Crystal & Space group & Functional & Mass per unit volume [g/cm³] & ΔE vs. competing phases [meV per atom] & E$_{coh}$ per atom [eV per atom] & DOS at the Fermi level [per eV per atom] \\
\hline
Pt2Mo-type VNi$_{2}$ & - & r2SCAN & 8.41 & -11 & 4.86 & 0.82 \\
Mg3Ti13C8 & Pm-3m & r2SCAN & 4.06 & 119 & 5.92 & 0.52 \\